## α-cristobalite SiO2(101) with 4.9 single silanols per nm², etch step (*O)3Si(CH3) + OH(g) → (*O)3Si(CH2•) + H2O(g) (OH• taking H), 1.63 nm² cell
r2SCAN+rVV10 results
remark: this method missed its lab check on barriers; a barrierless path may exist; semilocal DFT tends to lower or remove radicals' barriers
Ea (from the adsorbed state): 0.01 eV
TS energy relative to isolated reactants: -0.56 eV
reverse activation energy relative to the adsorbed products: 0.81 eV
overall activation barrier including desorption (largest uphill energy difference from any state to a later one): 0.67 eV

## bare Si(100), with buckled dimers (p(2×2)), reaction SiH3(NiPr2) → SiH3* + NiPr2* (dissociative adsorption), 1.18 nm² cell
RPBE//r2SCAN+rVV10 results
remark: r2SCAN+rVV10 missed its lab check on barriers; the path was followed in a higher electronic state
activation energy Ea measured from the adsorbed state: 0.26 eV
TS energy relative to isolated reactants: 0.70 eV
activation barrier for the reverse reaction: 1.44 eV
effective barrier (largest climb from any state to a later one along the reaction path): 0.70 eV